Computed values

InBi, (100) film, about 7 Å thick, with As for the outermost Bi | PBE (remark: doubtful) | density of states within about 0.2 eV of the Fermi level 0.293 states/eV per atom
TiN (titanium nitride), (001) facet, 8.5 Å thick layer | PBEsol | density of states within about 0.2 eV of the Fermi level 0.538 states/eV per atom
ordered Mg0.5Hg0.5S(110) surface (#123), 10.9 Å thick layer | PBEsol (remark: doubtful) | density of states within about 0.2 eV of the Fermi level 0.177 states/eV per atom
CaAg(100) surface (#63), 8.2 Å thick layer | WC (remark: doubtful) | density of states within about 0.2 eV of the Fermi level 0.627 states/eV per atom
ZnPt(001) surface (#198), 4.9 Å thick layer | PBE | density of states within about 0.2 eV of the Fermi level 0.419 states/eV per atom
NbSe2 (niobium diselenide) (#194), atomically thin sheet, N = 3 layers | rev-vdW-DF2 | density of states within about 0.2 eV of the Fermi level 0.632 states/eV per atom
ordered Ga0.25Al0.75As (#164) | PBEsol | density of states within about 0.2 eV of the Fermi level 0.297 states/eV per atom
FeB-type YPt(010) surface, 9.0 Å thick layer | PW91 | density of states within about 0.2 eV of the Fermi level 0.574 states/eV per atom
Ta2NbC3 (Immm), (001) surface, 19.0 Å film | LDA | density of states within about 0.2 eV of the Fermi level 0.393 states/eV per atom
HfTi2 (#187) | PW91 | density of states within about 0.2 eV of the Fermi level 1.036 states/eV per atom
Li5Sn2(0001) surface (#166), 6.6 Å thick layer | LDA | density of states within about 0.2 eV of the Fermi level 0.438 states/eV per atom
fluorite-type cobalt disilicide(111) surface (#225), 6.1 Å thick layer | PBEsol | density of states within about 0.2 eV of the Fermi level 0.567 states/eV per atom
W2MoSi6 (#139) | PBEsol | density of states within about 0.2 eV of the Fermi level 0.088 states/eV per atom | shear modulus (Hill average) 196.9 GPa | Young's modulus (Hill average) 458.9 GPa | elastic constant C11 432.5 GPa | elastic constant C12 126.2 GPa | elastic constant C13 98.96 GPa
CoCuAl2(110) surface (#123), 4.0 Å thick layer | PBEsol | density of states within about 0.2 eV of the Fermi level 0.718 states/eV per atom | spin polarisation near the Fermi level -37.65 % | largest spin moment on one atom 0.737 μB
Fe2CoNi(110) surface (#47), 4.0 Å thick layer | PBEsol | density of states within about 0.2 eV of the Fermi level 1.021 states/eV per atom | spin polarisation near the Fermi level -60.53 % | largest spin moment on one atom 2.765 μB
Ba2SrPt3Sb3(10-10) surface (#155), 4.5 Å thick layer | r2SCAN (remark: doubtful) | density of states within about 0.2 eV of the Fermi level 0.198 states/eV per atom
TiAu3(100) surface (#139), 4.3 Å thick layer | PBE | density of states within about 0.2 eV of the Fermi level 0.931 states/eV per atom | spin polarisation near the Fermi level 31.20 % | largest spin moment on one atom 0.429 μB
beta-MoB2 (R-3m) | r2SCAN | density of states within about 0.2 eV of the Fermi level 0.302 states/eV per atom
Fe4Co(0001) surface (#166), 12.3 Å thick layer | PBE (remark: doubtful) | density of states within about 0.2 eV of the Fermi level 0.848 states/eV per atom | spin polarisation near the Fermi level -43.19 %
ZrTa2C3(001) surface (#71), 19.3 Å thick layer | optB86b-vdW | density of states within about 0.2 eV of the Fermi level 0.304 states/eV per atom
delta′-niobium nitride(10-10) surface (#194), 10.3 Å thick layer | PBE | density of states within about 0.2 eV of the Fermi level 0.521 states/eV per atom
TiPdSi2(100) surface (#31), 5.9 Å thick layer | r2SCAN | density of states within about 0.2 eV of the Fermi level 0.614 states/eV per atom
In3P2As(100) surface (#139), 5.9 Å thick layer | r2SCAN | density of states within about 0.2 eV of the Fermi level 0.708 states/eV per atom
AgAl3(110) surface (#13), 14.3 Å thick layer | LDA | density of states within about 0.2 eV of the Fermi level 0.332 states/eV per atom